DFT results

Compound	Case	Functional	Remark	C_Q (e²qQ/h) of ¹⁷O [MHz]	Electric field gradient asymmetry parameter
amorphous InGaZnO4 of low density (5.53 g/cm³)	O atom (bonded to 1 In, 1 Ga and 1 Zn; 3.98 Å from the defect) at interstitial H (charge +1; as a hydroxyl; nearest metals In at 2.7 Å, In at 2.7 Å, Ga at 2.9 Å, In at 3.6 Å and Ga at 4.0 Å)	r2SCAN meta-GGA	such values missed their lab check; a learned potential made the glass	3.86	0.62